DFT results

According to WC, Ta3V3Si2 [R32] (remark: doubtful: it includes the strain energy of another functional's geometry) has an excess enthalpy over a mechanical mixture of Pm-3n V3Si and Pm-3n Ta3Si of 32.11 meV/atom.